{"formula": "Ta5NbW3Ru3", "sg": "Pm", "case": "neutral W vacancy (site 3 of 3), 24-atom cell, from the pure elements", "xc": "rev-vdW-DF2", "remark": "doubtful: it includes the strain energy of another functional's geometry", "energy of formation [eV]": 2.58}
{"formula": "La4ZnAl2", "sg": "R-3m", "xc": "r²SCAN", "calculated band gap [eV]": 0.00}
{"formula": "orthorhombic Sr2Pt5Ag5", "sg": "Pmmm", "xc": "r²SCAN+rVV10", "DOS near EF (about ±0.4 eV) [states/eV per atom]": 0.347}
{"formula": "trigonal FrAg3S2", "sg": "P-3m1", "xc": "GGA-PBEsol", "calculated width of the largest electronic gap close to EF [eV]": 1.956, "calculated E_LUMO − E_HOMO [eV]": 1.956}
{"formula": "D0c Pt3Al", "case": "substitutional Co impurity at the Al site (Co_{Al}), 1 out of 8", "xc": "PET-OMat-S (machine-learned potential)", "substitution energy [eV]": 2.99}
{"formula": "orthorhombic V2Fe3Pt3", "sg": "C222", "xc": "MACE-MPA-0 (machine-learned potential)", "volume per atom [A^3/atom]": 13.6}
{"formula": "LaCO", "sg": "C2/m", "case": "Y substituting for La, 1 in 8", "xc": "WC", "calculated width of the largest electronic gap close to EF [eV]": 2.868, "calculated E_LUMO − E_HOMO [eV]": 2.868}
{"formula": "(110) tetragonal IrCo2Ni2Al5 surface", "sg": "P4mm", "case": "8.2 Å thin film", "xc": "HSE06", "remark": "doubtful", "WF [eV]": 4.92}